Simulation summary

With r2SCAN+rVV10, we obtain for FrGdSe2 (R-3m) a sizes of spin moments (with spin-orbit coupling, Gd) of 6.96 μB.

Calculations on AuVNb2N (P4/mmm, #123) with r2SCAN yield a sizes of spin moments (with spin-orbit coupling, V) of 1.32 μB.

With r2SCAN+rVV10, we obtain for PuSe2I2 (P-1, #2) a sizes of spin moments (with spin-orbit coupling, Pu) of 4.13 μB.

With r2SCAN+rVV10, we obtain for TlPuS2 (R-3m) a sizes of spin moments (with spin-orbit coupling, Pu) of 4.54 μB.